{"formula": "TlKIn2O2", "sg": "Cm", "case": "at the lattice parameters of CsKIn2O2", "xc": "HSE", "computed smallest direct gap [eV]": 1.446}
{"formula": "Ca3CdZn2N2As2", "sg": "Pm", "xc": "HSE", "computed smallest direct gap [eV]": 0.802, "median energy of optical transitions [eV]": 4.552}
{"formula": "Ag4AlGa3Te8", "sg": "P1", "xc": "M06-2X", "computed smallest direct gap [eV]": 4.103}
{"formula": "zincblende InN", "case": "at 5 GPa", "lab value": "InN (zincblende, F-43m) at ambient pressure: band gap = 0.61 eV (direct)", "xc": "HSE", "computed smallest direct gap [eV]": 0.660}